DFT results

Formula & System & Functional & P vib. freq. (fixed host, min. of 3 modes) [cm-1] & Middle of the three vibrational frequencies of P (host atoms fixed) [cm-1] & Frequency ν of the stiffest of the three localized P modes with the host held fixed [cm-1] \\
\hline
atomic P on the ferromagnetic Co(0001) surface & 2.1 P atoms/nm², most stable site & rev-vdW-DF2 & 187 & 193 & 345 \\
P adsorbed on Si-terminated CoSi₂(111) & 2.0 P/nm², most stable site & rev-vdW-DF2 & 175 & 178 & 299 \\
subsurface interstitial P under the Al-terminated γ-TiAl(110) surface & indices of the four-atom cell, 1.5 P atoms/nm², most stable site up to 2.15 Å deep & rev-vdW-DF2 & 371 & 384 & 440 \\